Within CCSD(T)//PBE0-D3(BJ), the gas-phase reaction CrF → Cr + F (remark: a large T1 diagnostic) is found to have a bond dissociation enthalpy at 298 K of 485.6 kJ/mol.
An In atom (bonded to 5 O at 2.06 to 2.29 Å) in amorphous In₂O₃ (no defects, quench #1) was studied in HSE06 on r²SCAN geometries (remark: such values missed their lab check, which had only other elements; a learned potential made the glass), where its C_Q (e²qQ/h) of ¹¹⁵In equals 402 MHz.
aqueous-phase H₃PO₄ attack cleaving the Zr–N linkage of the Zr(OH)₃-NH₂ cluster representing an oxidized zirconium nitride surface (3 additional explicit waters, etchant concentration 1 mol/L, via initial coordination of the entering group to the metal) was studied in ωB97M-V/C-PCM//B3LYP-D4 (remark: this method missed its lab check; the metal has fewer neighbors than in many solids, so may react far more easily than its film; the metal may hold too few waters; ωB97M-V's barriers on metals are below measured ones), where its ΔG‡(25 °C, largest rise from reactants or any earlier minimum) equals 57.8 kJ/mol and its log10 k (Eyring, per bond, k in s⁻¹, 25 °C, 1 M etchant) equals 2.7.
layered hexagonal ZnO (layers constrained to be planar) with 25% of the cations replaced by Mg atoms that fill adjacent basal planes one after another (fully relaxed Zn₃₆Mg₁₂O₄₈ supercell) was studied in r2SCAN meta-GGA (remark: not checked against measurements), where its unit-cell edge length a equals 3.446 angstrom and its unit-cell parameter c equals 4.362 angstrom.
a neutral P atom interacting with a second neutral P atom in vacuum (lowest-lying state found, measured from the free-atom dissociation limit) was studied in scalar-relativistic LDA (remark: not checked against measurements), where its V(r = 0.9 Å) equals 89.31 eV, its V(r = 1 Å) equals 59.43 eV, its V(r = 1.1 Å) equals 37.81 eV, its V(r = 1.2 Å) equals 22.02 eV, its V(r = 1.3 Å) equals 11.00 eV and its V(r = 1.4 Å) equals 3.658 eV.
Al(EtCp)Cl adsorbed on Al-terminated RuAl(100) was studied in rev-vdW-DF2 (remark: this method missed its lab check), where its formation energy relative to Al(s), CH₄(g), HCl(g) and H₂(g) equals 4.56 eV.
the second transition state in the aqueous cleavage of the Si-O bond of Si(OH)2-O in the ring Si(OH)2O(SiH2O)2 (a cluster model of strained SiO2) by HF with H3O⁺ (3 further explicit waters, etchant at 1 mol/L, its parts already together, associative path; at this point: H transfer) was studied in B3LYP-D4/C-PCM, where its Si(central)–O(leaving) bond length equals 1.886 angstrom and its abs(ν_imag) equals 604 cm⁻¹.
Within HSE06 (relaxed in HSE06), Cl on O's site in amorphous InGaZnO4 (cooled at 270 K/ps) (at an O site originally bonded to Ga at 1.84 Å, Zn at 2.05 Å, In at 2.14 Å, Zn at 2.18 Å, Fermi level at the conduction band minimum, against ½Cl2 and ½O2) (remark: a learned potential made the glass; not checked against measurements; one site in one model) is found to have a ΔE_f (charge +1) of 2.67 eV and a ΔE_f (charge -1) of 3.49 eV.
the reaction CHNH* → HCN* + H* on Si-terminated ZrSi2(021) (axes c < a < b) was studied in harmonic transition-state theory on r²SCAN+rVV10//rev-vdW-DF2 (remark: the same calculation in rev-vdW-DF2 missed its lab check on barriers), where its log10 of the forward rate constant in s⁻¹ at 200 °C equals 1.7, its log10 of the forward rate constant in s⁻¹ at 300 °C equals 3.6, its log10 of the forward rate constant in s⁻¹ at 400 °C equals 5.0 and its log10(k_rev/s⁻¹) at 300 °C, per site at unit coverages equals 1.6.
Within r²SCAN on r²SCAN+rVV10 geometries, a C atom (in CH3; bonded to 3 H, and to Al of the surface) of reacted AlMe3 (split into C2H6Al (on Al and N) and CH3 (on Al)) on clean AlN(101̄0) surface (θ = 1.08 nm⁻²) (remark: other products may be lower) is found to have a ground-state q_Bader(C) of -0.62 e, a C Bader charge (core-hole state, incl. hole charge) of -1.35 e and an adsorbate Bader electron gain in the core-hole state (overstates charge transfer) of 0.18.
Within r²SCAN-D4/SMD//B3LYP-D4 with no outer waters, the aqueous conversion of [AsO2(HO2)2(OH)]²⁻ (trigonal bipyramidal, singlet, ligand bound by 2 O, protonated at O ×2) to [AsO2(HO2)(O2)]²⁻ (tetrahedral, singlet, ligand bound by 2 O, protonated at O) (balanced by liquid water; ligand, in any protonation state: peroxide) (remark: not checked against measurements) is found to have a standard free energy change ΔG° at 25 °C of 4.4 kJ/mol.
C2H4 adsorbed on Ir(111) precovered with 7.8 CH per nm² (1.03 nm² cell) was studied in optB88-vdW//rev-vdW-DF2 (remark: the same calculation in rev-vdW-DF2 missed its lab check on clean surfaces), where its adsorption energy E_ads (negative = bound) equals -0.92 eV and its change in adsorption energy relative to the clean surface (positive = weaker binding) equals 0.43 eV.
The etch step HF(g) → F (on 1 Ti) + H (on 1 C) (HF breaking its H-F bond) on clean TiC(100) surface (1.21 nm² surface cell) was studied in r²SCAN+rVV10, where its fluorine-hydrogen distance in the transition-state geometry, for the bond that breaks equals 1.11 angstrom and its lower bound on ν‡, the imaginary frequency at the saddle point equals 536 cm⁻¹.
Within r²SCAN with HSE06 band edges + a hydrogenic model with r²SCAN's band mass, K in an interstitial position in ZB gallium(III) arsenide (at the chemical-potential limit giving the lowest formation energy, Δμ(K) = -0.81 eV (elemental reference)) (remark: a lower state may be missing; not checked against measurements) is found to have a formation energy (charge 0, Fermi level at VBM) of 3.93 eV.
Within rev-vdW-DF2, As substituting for one W atom at a depth of 3.1 Å in Si-terminated tetragonal WSi₂(112) (As displaced from the lattice site after relaxation) (remark: this method missed its lab check on pure metals; metastable, as a structure with a displaced host atom lies lower) is found to have an E_form(As_W) with respect to AsH₃(g) − 3/2 H₂(g) and solid W of 2.61 eV and an energy change on moving the impurity to this site from an equivalent site 5.1 Å below the surface of -0.74 eV.
Within transition-state theory on rev-vdW-DF2//r²SCAN+rVV10, the reaction O-H* + Ru(EtCp)2 → O-Ru(EtCp)* + EtCpH (Ru(EtCp)2 = bis(ethylcyclopentadienyl)ruthenium) at a full inhibitor layer of pivalic acid (bound by tBuCOOH + OH* → C5H9O2* + H2O; 2.8 per nm²) on a-SiO₂ slab with 4.1 surface OH per nm² (1.45 nm² slab cell, gas phase at 10 Pa) (remark: not checked against measurements; one patch of a glass that a learned potential made; the slab has a lower form; with estimated vibrations) is found to have a log10 of the site-normalised net rate (s⁻¹) at 150 °C, parallel reactions not considered of -37.2, a log10 of the site-normalised net rate (s⁻¹) at 250 °C, parallel reactions not considered of -30.8 and a log10 of the site-normalised net rate (s⁻¹) at 350 °C, parallel reactions not considered of -26.3.
Within r²SCAN with semicore states, an O atom (bonded to 1 Ga and 2 Zn at 1.83 to 1.93 Å) in non-crystalline In–Ga–Zn oxide with [In]:[Ga]:[Zn] = 1:1:2 (no defects, quench #4) (remark: such values missed their lab check; a learned potential made the glass) is found to have an oxygen-17 quadrupolar coupling C_Q of 5.25 MHz.
A Cl atom (in CH3Cl2Si; bonded to Si, and to Ru of the surface; one of 2 alike) of reacted SiMeCl3 (split into CH3Cl2Si (on Ru) and Cl (on Ru)) on adsorbate-free Ru (0001) facet (θ = 0.99 nm⁻²) was studied in RPBE ΔSCF on r²SCAN+rVV10 geometries (remark: not checked against measurements; other products may be lower), where its core-level Cl 2p3/2 binding-energy shift (relative to Cl bonded to Si in gaseous SiMeCl3, after adding the adsorbate-free surface's work function) equals -2.19 eV.
Within ωB97X-D3(BJ), gaseous SiMe2Cl2⁻ (doublet, anion of: dichlorodimethylsilane) (remark: the ion is at best metastable) is found to have a Hirshfeld charge on Si of 0.15 e, a net charge on each methyl ligand from Hirshfeld population analysis of -0.19 e, a per-atom Cl Hirshfeld charge of -0.38 e, a spin population (Hirshfeld) of the silicon atom of 0.60, a Hirshfeld spin population of each methyl group bound to the central atom of 0.05 and a Hirshfeld atomic spin population of each Cl of 0.15.
AlH(CH₃)₂ on the Al/Ni-terminated (110) surface of NiAl at an initial Cl coverage of 7.5 atoms nm⁻² (surface cell area 0.94 nm²) was studied in r²SCAN+rVV10//rev-vdW-DF2 (remark: the same calculation in rev-vdW-DF2 missed its lab check on clean surfaces; the layer rearranges into a higher form than its reference, and a lower one may exist), where its adsorption energy E_ads (negative = bound) equals -1.99 eV and its change in adsorption energy relative to the clean surface (positive = weaker binding) equals 0.10 eV.
Within PBEsol + Landauer transport, the hcp Ru(0001) / 7.2 F atoms per nm² / CsCl-type RuAl(110) junction (listed bottom to top, 15:8 surface-cell match, strain ≤ 2%, close-packed rows parallel) (remark: the same calculation in r2SCAN missed its lab check on sharp joins of pure metals; an idealized interface; its magnetic state is unsure; a lower structure may exist) is found to have a RA product of 1.88 fΩ m², an electron reflection coefficient R (mean), bottom Ru side incidence of 76.3 %, a mean backscattering probability for electrons from the upper RuAl of 71.2 % and an area-normalised Landauer conductance, G/A of 0.3922 ×10¹⁵ S/m².
Within optB88-vdW//r²SCAN+rVV10, the reaction O-H* + Hf(NEtMe)4 → O-Hf(NEtMe)3* + HNEtMe (Hf(NEtMe)4 = tetrakis(ethylmethylamido)hafnium) at a full inhibitor layer of acetylacetone (enol) (bound by Hacac + OH* → C5H7O2* + H2O; 3.3 per nm²), less one molecule per cell, on amorphous HfO2 with 6.7 OH per nm² (1.19 nm² cell) (remark: not checked against measurements; one patch of a glass that a learned potential made) is found to have a saddle-point energy relative to the isolated reactants of 0.36 eV, an increase in TS energy caused by the inhibitor, relative to the uninhibited surface, each at its best site of 2.54 eV, a reaction energy before product desorption, relative to the separated reactants of 0.39 eV and a net reaction energy with reactants and products at infinite separation of 0.82 eV.
Within HSE06 hybrid DFT, Sn substituting for Mo in 2H-molybdenum diselenide (space group P6₃/mmc) (chemical potentials referenced to the elemental phases) (remark: a hybrid suits this metal reservoir poorly; not checked against measurements) is found to have a defect formation energy at mid-gap of 4.27 eV, an energetically most favorable charge state, Fermi level halfway between VBM and CBM of -1 e, a formation energy (charge +1, Fermi level at VBM) of 4.45 eV, a formation energy (charge 0, Fermi level at VBM) of 4.46 eV, a formation energy (charge -1, Fermi level at VBM) of 4.97 eV and a formation energy (charge -2, Fermi level at VBM) of 5.99 eV.
N substituting for O in argutite (germania) (charge 0, spin 1/2, about C2v symmetry, nucleus: O with 3 Ge at 1.88 to 1.92 Å, 2.69 Å from the atom with the most spin, mean of 4 alike) was studied in HSE06 hybrid DFT, where its isotropic part of the ¹⁷O hyperfine tensor equals -6.60 MHz, its uniaxial hyperfine constant b of the oxygen-17 nucleus (A∥ = a + 2b) equals -3.39 MHz, its ¹⁷O NQCC equals 7.85 MHz, its EFG asymmetry parameter η equals 0.06, its ∫(ρ↑ − ρ↓) dV over the atom's Voronoi cell equals 0.018 electrons and its integrated s spin density inside the atomic PAW sphere equals 0.001 electrons.
Within CCSD(T)//ωB97X-D3(BJ), the gas-phase protolysis SiH2Cl2 + (CH3)3CNH2 → SiH2ClNHC(CH3)3 + HCl (remark: the same calculation in ωB97M-V missed its lab check on activation energies; the saddle lies below the separated products) is found to have an activation enthalpy at 298 K relative to the separated reactants on the singlet surface of 17.3 kJ/mol.
Within ωB97M-V//r²SCAN+rVV10, N* on clean β-Ga₂O₃(010) (θ = 0.73 nm⁻²) (remark: not checked against measurements; the surface is metastable, as it has a lower form; a bond of the surface opens) is found to have an adsorption energy (negative if bound) of -2.16 eV and an energy of adsorption from half an isolated N₂ molecule of 2.85 eV.
the gas-phase ion-pair dissociation e⁻ + BOBr → BO⁻ + Br⁺ + e⁻ was studied in PBE0-D3(BJ)//ωB97X-D3(BJ) (remark: not checked against measurements), where its reaction threshold energy from thermochemistry at 0 K equals 13.75 eV.
Mo(CO)6 adsorbed on a full inhibitor layer of butanoic acid (bound by nPrCOOH → C4H7O* + O* + ½ H2; 3.9 per nm²), less one molecule per cell, on bare (110) face of molybdenum (1.54 nm² supercell) was studied in transition-state theory on r²SCAN+rVV10 (remark: not checked against measurements; it binds more strongly between the inhibitors; rates may be too high at low temperature; with estimated vibrations), where its Arrhenius desorption activation energy of the intact molecule at 250 °C equals 1.03 eV, its log₁₀ of the Arrhenius prefactor for desorption of the intact molecule, in s⁻¹, at 250 °C equals 20.5, its base-10 logarithm of the rate constant for desorption of the intact molecule in s⁻¹ at 150 °C equals 8.3, its base-10 logarithm of the rate constant for desorption of the intact molecule in s⁻¹ at 250 °C equals 10.7 and its base-10 logarithm of the rate constant for desorption of the intact molecule in s⁻¹ at 350 °C equals 12.2.
The reaction Ru(EtCp)(dmpd) → C14H19Ru* + H* (by C-H scission; Ru(EtCp)(dmpd) = (2,4-dimethylpentadienyl)(ethylcyclopentadienyl)ruthenium) on Cu₂O(100) with 5.6 bridging OH per 100 Å² (model for the native oxide on copper) (1.43 nm² supercell) was studied in HSE06-D3(BJ)//r²SCAN+rVV10 (remark: r2SCAN+rVV10 missed its lab check on barriers), where its saddle-point energy relative to the isolated reactants equals 0.42 eV.
CHF₃ adsorbate on 4H-SiC(0001) with a complete Si–OH termination layer (molecular adsorbate, areal density 1.02 nm⁻²) was studied in r²SCAN+rVV10 (remark: not checked against measurements; an idealized termination), where its adsorption energy (negative if bound) equals -0.26 eV.
Within rev-vdW-DF2, EtCp-covered IrAl(110) with Al/Ir termination (surface cell area 1.79 nm²) (remark: not checked against measurements) is found to have an adlayer formation energy per adsorbate at 0.6/nm², with gaseous CH₄ and H₂ as reference states of 5.65 eV, an adlayer formation energy per adsorbate at 1.1/nm², with gaseous CH₄ and H₂ as reference states of 5.68 eV, an adlayer formation energy per adsorbate at 1.7/nm², with gaseous CH₄ and H₂ as reference states of 5.73 eV, an adlayer formation energy per adsorbate at 2.2/nm², with gaseous CH₄ and H₂ as reference states of 5.77 eV, an adlayer formation energy per adsorbate at 2.8/nm², with gaseous CH₄ and H₂ as reference states of 6.00 eV and an adlayer formation energy per adsorbate at 3.9/nm², with gaseous CH₄ and H₂ as reference states of 6.26 eV.
Within r²SCAN+rVV10, an epitaxial Pt film lattice-matched in plane to single-layer WS₂ (remark: this method missed its lab check on wetting) is found to have a layer 1 addition energy per atom, relative to the equilibrium bulk metal (negative: wets) of 2.04 eV, an incremental formation energy per atom of layer 2 vs. unstrained bulk metal of 0.34 eV, an incremental formation energy per atom of layer 3 vs. unstrained bulk metal of 0.20 eV, a difference in surface energy between the 1 ML-covered and clean substrate, film atoms referenced to the bulk metal of 3.75 J m-2 and an average energy per atom to desorb the whole first monolayer as free atoms of 4.07 eV.